When TaTi₂MgLiC₂O₃ (space group P3m1, No. 156) is calculated with r2SCAN meta-GGA, the formation energy is -2.06 eV/atom.

When PbAg₄P₁₂ (space group P2₁/c, No. 14) is calculated with r2SCAN meta-GGA, the shear modulus is 28 GPa and the Young's modulus is 72 GPa.